Computed values

Sr2HgP2 (space group I4/mmm) by DFT (PBEsol) → ΔH_f -0.82 eV per atom
Pb₃ZnSeTe₃ (space group Cm) by r2SCAN meta-GGA (remark: doubtful) → mean clamped-ion dielectric constant 12.97, static refractive index n(0) averaged over directions 3.602
GaBP₂ (space group P4̄m2), under uniaxial strain of -1.6% in the [100] direction by evGW@r2SCAN → calculated bandgap 1.29 eV
KCu₃SSe (space group P3m1) by PET-OMAD-S (machine-learned potential) → minimum optical phonon frequency ω_min at the Γ point (imaginary modes negative) 58.98 cm⁻¹
AgCuCdSnS₄ (space group I4̄) by PET-OMat-S (machine-learned potential) → elastic constant C44 27.04 GPa, frequency of the highest optical mode at Γ in the computed cell 298.7 cm⁻¹, isotropic Poisson ratio (VRH) 0.348, aggregate compressional wave velocity V_P 4.163 km/s, isotropic aggregate V_S 2.009 km/s, θ_D from elastic constants 235.1 K
BaZrSb₂O₈ (space group P3̄m1) by HSE06 hybrid DFT → calculated lowest direct bandgap 4.460 eV
Li2H4O2BrI (space group Pmm2) by r2SCAN meta-GGA → ΔH_f -1.32 eV per atom
KMg₃ZnPAs₂ (space group Pmm2) by PET-OMat-S+D3(BJ) (machine-learned potential) → average volume per atom 22.6 Å³ per atom
Sn5Ge4Si3 (space group P3m1) by PET-OMat-S (machine-learned potential) → average volume per atom 27.9 Å³ per atom
CaIn₃ (space group Pm3̄m) by HSE06 hybrid DFT → calculated bandgap 0.00 eV
CaPtSiGe₂ (space group I4mm), (110) biaxial strain, ε_∥ = +2.4%, ε_⊥ = 0 by SCAN+rVV10 → DOS within ~0.2 eV of E_F 0.310 states/eV per atom, strain energy E_s 14.54 meV atom⁻¹, ⟨σ_∥⟩ (tension positive) 5.122 GPa
kesterite CZTSe by r2SCAN meta-GGA → cell length a 5.699 angstrom, lattice constant c 11.38 angstrom, ρ 5.634 g/cc, average nearest-neighbor distance 2.440 angstrom, shortest center-to-vertex distance in the Cu coordination polyhedron 2.411 angstrom, d_max from Cu to its first coordination shell 2.416 angstrom [expt.: a = 5.681 Å (tetragonal), density 5.657 g/cm³ (tetragonal, single crystal, grown by chemical transport, X-ray density)]